DFT results

Compound	Space group	Case	Method	Remark	Photon energy at which the absorption coefficient reaches 1 μm⁻¹ [eV]
spinel CdY₂Se₄	-	gap: G0W0, wavelength: 589, thickness: 500	r2SCAN+rVV10 with independent particles and G0W0's gap, where absorption reaches 1 per μm	-	2.09
La₂SeS₂	Pnma, orthorhombic	gap: G0W0, wavelength: 589, thickness: 500	r2SCAN with independent particles and G0W0's gap, where absorption reaches 1 per μm	0.77 eV above the gap	2.62
Lu₂RbF₇	Pmmn, orthorhombic	gap: HSE06, wavelength: 589, thickness: 500	r2SCAN+rVV10 with independent particles and HSE06's gap, where absorption reaches 1 per μm	-	9.51
PbSe	Cmcm	gap: HSE06, wavelength: 589, thickness: 500	r2SCAN+rVV10 with independent particles and HSE06's gap, where absorption reaches 1 per μm	-	1.37
scheelite SrWO4	I41/a	gap: HSE06, wavelength: 589, thickness: 500	r2SCAN with independent particles and HSE06's gap, where absorption reaches 1 per μm	-	6.23
PtRb₂I₂Br₄	I4/mmm, tetragonal	gap: HSE06, wavelength: 589, thickness: 500	r2SCAN+rVV10 with independent particles and HSE06's gap, where absorption reaches 1 per μm	by direct transitions alone, 0.74 eV above the indirect gap	2.13
Rb2CaH4	I4/mmm	gap: HSE06, wavelength: 589, thickness: 500	r2SCAN with independent particles and HSE06's gap, where absorption reaches 1 per μm	-	4.43
SnLi₂Rb₂O₄	P1̄, triclinic	gap: G0W0, wavelength: 589, thickness: 500	r2SCAN with independent particles and G0W0's gap, where absorption reaches 1 per μm	-	5.41
Sc4I3Cl3	Cm	gap: HSE06, wavelength: 589, thickness: 500	r2SCAN+rVV10 with independent particles and HSE06's gap, where absorption reaches 1 per μm	by direct transitions alone, 0.20 eV above the indirect gap	1.06
CsKP3	Fmmm	gap: HSE06, wavelength: 589, thickness: 500	r2SCAN with independent particles and HSE06's gap, where absorption reaches 1 per μm	by direct transitions alone, 0.47 eV above the indirect gap	1.95
Y₂SiIBr	P3m1, trigonal	gap: HSE06, wavelength: 1310, thickness: 500	r2SCAN+rVV10 with independent particles and HSE06's gap, where absorption reaches 1 per μm	by direct transitions alone, 0.47 eV above the indirect gap	0.87
SrCu2O3	Cmmm	gap: own, wavelength: 589, thickness: 500	r2SCAN with independent particles and r2SCAN's gap, where absorption reaches 1 per μm	by direct transitions alone, 0.32 eV above the indirect gap	1.35
Ca₃N₂	R3̄c, rhombohedral	gap: G0W0, wavelength: 589, thickness: 500	r2SCAN with independent particles and G0W0's gap, where absorption reaches 1 per μm	by direct transitions alone, 0.10 eV above the indirect gap	1.96
zircon-type LaPO₄	-	gap: HSE06, wavelength: 257, thickness: 500	r2SCAN with independent particles and HSE06's gap, where absorption reaches 1 per μm	-	7.40
Na6MgSe3S	P63mc	gap: HSE06, wavelength: 589, thickness: 500	r2SCAN+rVV10 with independent particles and HSE06's gap, where absorption reaches 1 per μm	-	3.26
KAsO3	Pbcn	gap: G0W0, wavelength: 589, thickness: 500	r2SCAN with independent particles and G0W0's gap, where absorption reaches 1 per μm	-	6.84
Au₂IBr	Cmme, orthorhombic	gap: HSE06, wavelength: 589, thickness: 500	r2SCAN+rVV10 with independent particles and HSE06's gap, where absorption reaches 1 per μm	by direct transitions alone, 0.60 eV above the indirect gap	2.82
SnHfSeS₂	Pnma, orthorhombic	gap: HSE06, wavelength: 589, thickness: 500	r2SCAN+rVV10 with independent particles and HSE06's gap, where absorption reaches 1 per μm	-	2.04
CdBi₂S₄	C2/m, monoclinic	gap: own, wavelength: 589, thickness: 500	r2SCAN+rVV10 with independent particles and r2SCAN+rVV10's gap, where absorption reaches 1 per μm	by direct transitions alone, 0.35 eV above the indirect gap	1.97
Hf₄La₂O₁₁	Cm, monoclinic	gap: HSE06, wavelength: 589, thickness: 500	r2SCAN with independent particles and HSE06's gap, where absorption reaches 1 per μm	by direct transitions alone, 0.25 eV above the indirect gap	5.98
WRb₂NF₅	I4mm, tetragonal	gap: HSE06, wavelength: 589, thickness: 500	r2SCAN with independent particles and HSE06's gap, where absorption reaches 1 per μm	by direct transitions alone, 0.44 eV above the indirect gap	5.17
NbCl₅	P1̄, triclinic	gap: HSE06, wavelength: 589, thickness: 500	r2SCAN+rVV10 with independent particles and HSE06's gap, where absorption reaches 1 per μm	by direct transitions alone, 0.14 eV above the indirect gap	3.49
ScLaSe₃	Pnma, orthorhombic	gap: HSE06, wavelength: 589, thickness: 500	r2SCAN+rVV10 with independent particles and HSE06's gap, where absorption reaches 1 per μm	-	2.41
Ni₇O₈	Fm3̄m, cubic	gap: HSE06, wavelength: 589, thickness: 500	r2SCAN+U with independent particles and HSE06's gap, where absorption reaches 1 per μm	by direct transitions alone, 0.36 eV above the indirect gap	2.87
SnCs₂I₂Br₄	I4/mmm, tetragonal	gap: G0W0, wavelength: 450, thickness: 500	r2SCAN+rVV10 with independent particles and G0W0's gap, where absorption reaches 1 per μm	0.47 eV above the gap	3.05
In₂MgS₄	Imma, orthorhombic	gap: G0W0, wavelength: 450, thickness: 500	r2SCAN with independent particles and G0W0's gap, where absorption reaches 1 per μm	-	2.53
Cd₁₃Sb₁₀	P1̄, triclinic	gap: HSE06, wavelength: 589, thickness: 500	r2SCAN+rVV10 with independent particles and HSE06's gap, where absorption reaches 1 per μm	by direct transitions alone, 0.21 eV above the indirect gap	0.74
HfO2	Pca21	gap: HSE06, wavelength: 589, thickness: 500	r2SCAN with independent particles and HSE06's gap, where absorption reaches 1 per μm	by direct transitions alone, 0.33 eV above the indirect gap	6.42
Zr₄Se₉S₃	Pm, monoclinic	gap: HSE06, wavelength: 589, thickness: 500	r2SCAN+rVV10 with independent particles and HSE06's gap, where absorption reaches 1 per μm	by direct transitions alone, 0.37 eV above the indirect gap	1.65
Sr2CoH5	P4/nmm	gap: HSE06, wavelength: 589, thickness: 500	r2SCAN with independent particles and HSE06's gap, where absorption reaches 1 per μm	by direct transitions alone, 0.20 eV above the indirect gap	1.24
CoAgS₂	R3̄m, rhombohedral	gap: own, wavelength: 2000, thickness: 500	r2SCAN+rVV10 with independent particles and r2SCAN+rVV10's gap, where absorption reaches 1 per μm	by direct transitions alone, 0.63 eV above the indirect gap	1.22
ZrAg₇F₁₅	Cm, monoclinic	gap: HSE06, wavelength: 808, thickness: 500	r2SCAN with independent particles and HSE06's gap, where absorption reaches 1 per μm	by direct transitions alone, 0.06 eV above the indirect gap	1.21